{"compound": "a-O-Al (40 at.% Al, balance O)", "system": "substitutional Cr impurity at the Al site (Cr_Al)", "method": "DFT-HSE06", "remark": "this method failed its lab check; a learned potential made the glass; the carrier often lies away from the defect", "standard deviation over sites of the transition level above valence band (+3/+1) [eV]": 0.24}
{"compound": "ScFe6Ge4", "space_group": "R-3m", "method": "r²SCAN + spin-orbit coupling", "magnetic anisotropy constant [MJ/m³]": -0.46, "magnetic anisotropy energy [meV per magnetic atom]": -0.071}
{"compound": "SnHPO4", "space_group": "P21/c", "system": "substitutional Cl impurity at the O site (Cl_O), Wyckoff 4e, x = 0.49, y = 0.08, z = 0.77, equilibrated with the competing phases the compound would decompose into", "method": "r²SCAN+rVV10 with HSE06 band edges", "formation energy with Fermi level at valence band top (charge +1) [eV]": -0.63}
{"compound": "Rb6Co3Cl14", "space_group": "P1", "method": "r²SCAN+U+rVV10 shifted to the HSE06 gap", "refractive index at long wavelengths": 1.75, "electronic permittivity": 3.05, "refractive index at 589 nm": 1.89, "birefringence at long wavelengths": 0.048, "birefringence at 589 nm": 0.099, "onset of direct absorption at 1 per μm [eV]": 1.59}
{"compound": "high-temperature BaGeO3", "method": "DFT-r2SCAN", "mean linear thermal expansion (100 K) [ppm/K]": 9.4, "mean linear thermal expansion (200 K) [ppm/K]": 12.3, "mean linear thermal expansion (300 K) [ppm/K]": 13.4, "mean linear thermal expansion (400 K) [ppm/K]": 13.9, "mean linear thermal expansion (500 K) [ppm/K]": 14.2, "mean linear thermal expansion (700 K) [ppm/K]": 14.5}
{"compound": "Y6PtGe2Se3", "space_group": "C2/m", "method": "r²SCAN+rVV10", "plasma frequency [eV]": 1.81, "rms Fermi velocity [×10⁵ m/s]": 2.97, "resistivity times mean free path [×10⁻¹⁶ Ω m²]": 48.1, "lowest plasma frequency [eV]": 1.10, "highest plasma frequency [eV]": 2.44, "resistivity times mean free path along best axis [×10⁻¹⁶ Ω m²]": 28.5}
{"compound": "CrFeIr", "space_group": "P-6m2", "method": "DFT-r2SCAN", "field gradient Vzz (Ir) [×10²¹ V/m²]": -19.1, "field gradient's asymmetry (Ir)": 0.00, "quadrupole coupling size (Ir) [MHz]": 376, "highest NQR line (Ir) [MHz]": 188}
{"compound": "Sn6Se5S", "space_group": "C2/m", "method": "r²SCAN+rVV10", "field gradient Vzz (S) [×10²¹ V/m²]": 0.37, "field gradient's asymmetry (S)": 0.58, "quadrupole coupling size (S) [MHz]": 0.622, "highest NQR line (S) [MHz]": 0.328}
{"compound": "WIr2Pt4", "space_group": "C2/m", "system": "193Ir nuclear gamma resonance (NGR) spectrum", "method": "DFT-r2SCAN", "quadrupole splitting (Ir) [mm/s]": -1.23, "field gradient Vzz (Ir) [×10²¹ V/m²]": -7.97, "field gradient's asymmetry (Ir)": 0.15}
{"compound": "Sr6Ga5", "space_group": "Immm", "method": "DFT-r2SCAN", "elastic constant (C12) [GPa]": 13.9}
{"compound": "Ge2As2Te5", "space_group": "P-3m1", "system": "electrons in the conduction band", "method": "HSE06 + spin-orbit coupling", "Seebeck coefficient at 900 K (doping 1e+18 per cm³) [μV/K]": -61}
{"compound": "CuAuS4", "space_group": "P21/m", "method": "DFT-r2SCAN", "field gradient Vzz (Au) [×10²¹ V/m²]": 25.0, "field gradient's asymmetry (Au)": 0.18}
{"compound": "Ge3O4", "space_group": "P42/mbc", "system": "Cl on O's site, site 8g at 0.33 0.83 0.25, in the growth that favours it most", "method": "r²SCAN with HSE06 band edges", "formation energy with Fermi level at valence band top (charge +1) [eV]": 0.52}
{"compound": "Ti3NiIr2Zn2Al", "space_group": "Amm2", "method": "DFT-r2SCAN", "field gradient Vzz (Ir) [×10²¹ V/m²]": 9.12, "field gradient's asymmetry (Ir)": 0.22}
{"compound": "CsFeMo2O8", "space_group": "P-3", "system": "at T = 300 K", "method": "r²SCAN+U", "four phonon percent of heat carrying phonons scattering": 13, "tunnelling percent of conductivity": 20}
{"compound": "Ca6NiAs2", "space_group": "P-62m", "method": "r²SCAN+rVV10", "nearest neighbours (Ca–Ni) [Å]": 2.96, "nearest neighbours (Ca–As) [Å]": 3.00}
{"compound": "interface between MnCoSi and 3C-SiC (001)", "method": "DFT-r2SCAN", "interface energy [J/m²]": 2.69}
{"compound": "Cs2PtC2 (11-20)/In2O3 (100) interface", "method": "r²SCAN+rVV10", "work of separation [J/m²]": 1.20}
{"compound": "Hf2CuAl3", "space_group": "R-3m", "method": "DFT-r2SCAN", "lowest plasmon [eV]": 16.22, "width of hyperbolic range [eV]": 0.00}
{"compound": "SD-Li2PO2N", "method": "DFT-r2SCAN", "switching barrier upper bound [meV/atom]": 224, "polar well depth upper bound [meV/atom]": 224, "ideal switching field upper bound [MV/cm]": 72.0, "non-polar reference's energy above the crystal [meV/atom]": 224}
{"compound": "KFeTiS3", "space_group": "Cmcm", "method": "r²SCAN + spin-orbit coupling", "magnetic anisotropy constant [MJ/m³]": 0.11, "magnetic anisotropy energy [meV per magnetic atom]": 0.088}
{"compound": "CuCr4RhSe8", "space_group": "F-43m", "method": "DFT-r2SCAN", "band centre from the Fermi level (filled shells, Cu 3d) [eV]": -2.05}
{"compound": "MgNi2O4", "space_group": "C2/m", "method": "r²SCAN+U", "mean electron mass [m_e]": 1.20}
{"compound": "BiIrO4", "space_group": "P21/c", "system": "193Ir nuclear gamma resonance (NGR) spectrum", "method": "DFT-r2SCAN", "quadrupole splitting (Ir) [mm/s]": -1.65, "field gradient Vzz (Ir) [×10²¹ V/m²]": -9.65, "field gradient's asymmetry (Ir)": 0.83}
{"compound": "Mg6PtGa", "space_group": "I4/mmm", "method": "DFT-r2SCAN", "field gradient Vzz (Pt) [×10²¹ V/m²]": -3.49, "field gradient's asymmetry (Pt)": 0.00}
{"compound": "monoclinic double perovskite Sr2InNbO6", "system": "substitutional Cr impurity at the Nb site (Cr_Nb), at the allowed chemical potentials that minimize its formation energy", "method": "r²SCAN with HSE06 band edges", "remark": "further charges may be stable", "formation energy with Fermi level at valence band top (charge +1) [eV]": -0.16, "formation energy with Fermi level at valence band top (charge 0) [eV]": 1.41, "formation energy with Fermi level at valence band top (charge -1) [eV]": 3.51, "formation energy with Fermi level at valence band top (charge -2) [eV]": 6.43}
{"compound": "K2Zn2Si8O19", "space_group": "C2", "system": "at 300 K", "method": "DFT-r2SCAN", "frequency below which heat is carried in 100 nm grains (50%) [cm-1]": 89}
{"compound": "CaRuBN", "space_group": "P4/nmm", "method": "DFT-r2SCAN", "daylight through a 10 nm film [%]": 39}
{"compound": "cubic BaZrO3", "space_group": "Pm-3m", "system": "Nb on Zr's site, in the growth that favours it most", "method": "r²SCAN with HSE06 band edges", "remark": "further charges may be stable", "formation energy with Fermi level in mid gap [eV]": -1.40}
{"compound": "Ba3Ir(CN)3", "space_group": "P63/m", "system": "H interstitial (H_i), at the allowed chemical potentials that minimize its formation energy", "method": "r²SCAN with HSE06 band edges", "formation energy with Fermi level at valence band top (charge +1) [eV]": 0.05}
{"compound": "Fe2CuGa", "space_group": "P4/mmm", "method": "r²SCAN + spin-orbit coupling", "orbital moments (spins along c, Fe) [μB]": 0.046, "orbital moments (spins along a, Fe) [μB]": 0.054}
{"compound": "La3MnN5", "space_group": "I4/mcm", "method": "DFT-HSE06", "calculated band gap [eV]": 0.6}